Calculated properties

CaAgBi (P63/mmc) / AM05 / formation energy per atom -0.52 eV/atom